Rb8SnO6 [P63cm] by HSE06, with r2SCAN's spin-orbit correction => calculated photodiode Eg 2.53 eV